Calculated properties

CaW2O7 (space group Cmc2_1, no. 36)
functional: DFT (r2SCAN)
enthalpy of formation: -2.5 eV atom⁻¹

CsLiMgSn (space group Pmn2_1, no. 31)
functional: DFT (r2SCAN)
enthalpy of formation: -0.3 eV atom⁻¹

Mn3W2Cl12 (space group Cm)
functional: r2SCAN+U+rVV10
enthalpy of formation: -1.3 eV atom⁻¹

Rb2SiAs2 (space group Ibam, no. 72)
functional: HSEsol
enthalpy of formation: -0.5 eV atom⁻¹